First-principles data

compound; case; theory; remark; result
amorphous 4:2:3 indium-gallium-zinc oxide; "O atom (bonded to 3 In and 1 Zn; 2.86 Å from the defect) at an O vacancy (charge 0; the missing O was bonded to 1 In, 1 Ga and 1 Zn; nearest metals Ga at 1.7 Å, Zn at 1.9 Å, In at 2.4 Å, Zn at 3.0 Å and Zn at 3.5 Å)"; HSE06 on r²SCAN geometries; "such values missed their lab check; a learned potential made the glass"; ¹⁷O QCC (C_Q) -2.22 MHz
amorphous 3:2:1 indium-gallium-zinc oxide; "O atom (bonded to 2 Ga and 1 Zn; 3.99 Å from the defect) at interstitial H (charge -1; as a hydroxyl; nearest metals Zn at 2.4 Å, Zn at 2.6 Å, Ga at 2.7 Å, In at 2.7 Å and In at 3.0 Å)"; LAK on r²SCAN geometries; "such values missed their lab check; a learned potential made the glass; metals trap two of the electrons, and in HSE06 such forms are almost never as stable as charge +1; includes a lasting rearrangement of the glass"; ¹⁷O QCC (C_Q) 4.92 MHz
amorphous InGaZnO4 with a low mass density of 5.53 g cm⁻³; "O atom (bonded to 2 In, 1 Ga and 1 Zn; 2.85 Å from the defect) at interstitial H (charge -1; as H on metal; nearest metals Ga at 1.5 Å, Ga at 2.7 Å, Ga at 2.8 Å, Ga at 3.2 Å and Zn at 3.3 Å)"; LAK on r²SCAN geometries; "such values missed their lab check; a learned potential made the glass; usually not the lowest form at this charge; includes a lasting rearrangement of the glass"; ¹⁷O QCC (C_Q) -1.94 MHz
amorphous oxide of In and Ga in the atomic ratio 3:1; "O atom (bonded to 3 In and 1 Ga; 3.88 Å from the defect) at interstitial H (charge -1; as H on metal; nearest metals Ga at 1.7 Å, In at 2.0 Å, Ga at 2.6 Å, In at 3.6 Å and Ga at 3.7 Å)"; r2SCAN; "such values missed their lab check; a learned potential made the glass; usually not the lowest form at this charge"; "¹⁷O QCC (C_Q) 2.52 MHz; electric field gradient asymmetry parameter 0.18"
amorphous 1:2:1 indium-gallium-zinc oxide; O atom (bonded to 4 In at 2.10 to 2.23 Å), defect-free, quenched sample 5; HSE06 on r²SCAN geometries; "such values missed their lab check; a learned potential made the glass"; ¹⁷O QCC (C_Q) -2.44 MHz
amorphous oxide of In and Ga in the atomic ratio 1:1; "O atom (bonded to 3 In and 1 Ga; 3.77 Å from the defect) at interstitial H (charge -1; as H on metal; nearest metals Ga at 1.7 Å, In at 1.9 Å, Ga at 2.9 Å, Ga at 3.0 Å and In at 3.5 Å)"; r2SCAN; "such values missed their lab check; a learned potential made the glass; usually not the lowest form at this charge"; "¹⁷O QCC (C_Q) 2.44 MHz; electric field gradient asymmetry parameter 0.30"
amorphous 5:1:3 indium-gallium-zinc oxide; "O atom (bonded to 4 In; 3.06 Å from the defect) at an O vacancy (charge 0; the missing O was bonded to 2 In, 1 Ga and 1 Zn; nearest metals In at 1.7 Å, In at 1.9 Å, Zn at 2.6 Å, Ga at 3.2 Å and Ga at 3.3 Å)"; r2SCAN; "such values missed their lab check; a learned potential made the glass; the sign means little, as η is near 1"; "¹⁷O QCC (C_Q) 1.65 MHz; electric field gradient asymmetry parameter 0.98"
amorphous form of Ga2O3; "O atom (bonded to 3 Ga; 2.43 Å from the defect) at an O vacancy with one H 2.6 Å away (charge -1; as H on metal; the missing O was bonded to 4 Ga; the metals nearest to the vacant site are Ga at 1.5 Å, Ga at 1.8 Å, Ga at 2.3 Å, Ga at 2.3 Å and Ga at 3.3 Å)"; r2SCAN; "such values missed their lab check; a learned potential made the glass; metals trap two of the electrons"; "¹⁷O QCC (C_Q) 4.41 MHz; electric field gradient asymmetry parameter 0.60"
amorphous Ga-Zn oxide (Ga:Zn = 1:5); "O atom (bonded to 4 Zn; to 5 Zn without the defect; 1.98 Å from the defect) at an O vacancy (charge +2; the missing O was bonded to 4 Zn; nearest metals Zn at 2.0 Å, Zn at 2.2 Å, Zn at 2.6 Å, Zn at 2.9 Å and Zn at 3.3 Å)"; HSE06 on r²SCAN geometries; "such values missed their lab check; a learned potential made the glass"; ¹⁷O QCC (C_Q) 2.05 MHz
amorphous oxide of In and Zn in the atomic ratio 1:2; "O atom (bonded to 1 In and 3 Zn; 2.84 Å from the defect) at interstitial H (charge -1; as H on metal; nearest metals Zn at 1.6 Å, Zn at 1.7 Å, Zn at 3.2 Å, Zn at 3.2 Å and Zn at 3.2 Å)"; HSE06 on r²SCAN geometries; "such values missed their lab check; a learned potential made the glass; usually not the lowest form at this charge"; ¹⁷O QCC (C_Q) -2.53 MHz
amorphous In-Ga-Zn oxide (In:Ga:Zn = 2:1:1); "O atom (bonded to 1 In, 1 Ga and 1 Zn; 3.86 Å from the defect) at an O vacancy (charge +2; the missing O was bonded to 1 In and 2 Ga; nearest metals Ga at 1.7 Å, Ga at 2.2 Å, In at 2.3 Å, Zn at 3.1 Å and In at 3.3 Å)"; LAK on r²SCAN geometries; "such values missed their lab check; a learned potential made the glass; includes a lasting rearrangement of the glass"; ¹⁷O QCC (C_Q) 4.04 MHz
amorphous oxide of Ga and Zn in the atomic ratio 2:1; "O atom (bonded to 2 Ga and 1 Zn; 2.83 Å from the defect) at interstitial H (charge -1; as a hydroxyl; nearest metals Ga at 2.4 Å, Zn at 2.7 Å, Ga at 2.8 Å, Ga at 3.0 Å and Ga at 3.0 Å)"; HSE06 on r²SCAN geometries; "such values missed their lab check; a learned potential made the glass; metals trap two of the electrons"; ¹⁷O QCC (C_Q) 5.91 MHz
amorphous oxide of In and Zn in the atomic ratio 1:1; "O atom (bonded to 3 In; 3.26 Å from the defect) at an O vacancy (charge 0; the missing O was bonded to 1 In and 3 Zn; nearest metals In at 1.9 Å, Zn at 2.0 Å, Zn at 2.3 Å, Zn at 2.4 Å and In at 2.9 Å)"; r2SCAN; "such values missed their lab check; a learned potential made the glass; it may ionize in a larger cell"; "¹⁷O QCC (C_Q) 2.77 MHz; electric field gradient asymmetry parameter 0.24"
amorphous In-Ga oxide (In:Ga = 2:1); "O atom (bonded to 4 In; 3.25 Å from the defect) at an O vacancy (charge 0; the missing O was bonded to 3 In; nearest metals In at 1.7 Å, In at 2.0 Å, In at 2.2 Å, In at 3.2 Å and In at 3.3 Å)"; HSE06 on r²SCAN geometries; "such values missed their lab check; a learned potential made the glass"; ¹⁷O QCC (C_Q) -2.38 MHz
amorphous 2:3:1 indium-gallium-zinc oxide; "O atom (bonded to 1 In, 2 Ga and 1 Zn; 2.89 Å from the defect) at interstitial H (charge -1; as a hydroxyl; nearest metals Ga at 2.5 Å, In at 2.7 Å, Ga at 2.9 Å, In at 2.9 Å and Ga at 3.1 Å)"; HSE06 on r²SCAN geometries; "such values missed their lab check; a learned potential made the glass; metals trap two of the electrons, and in HSE06 such forms are almost never as stable as charge +1"; ¹⁷O QCC (C_Q) 4.22 MHz
amorphous 4:1:1 indium-gallium-zinc oxide; "O atom (bonded to 3 In; 2.78 Å from the defect) at an O vacancy holding one H (charge +1; as H on metal; the missing O was bonded to 3 In; nearest metals In at 2.1 Å, In at 2.2 Å, In at 2.9 Å, In at 3.7 Å and In at 3.7 Å)"; HSE06 on r²SCAN geometries; "such values missed their lab check; a learned potential made the glass"; ¹⁷O QCC (C_Q) 4.87 MHz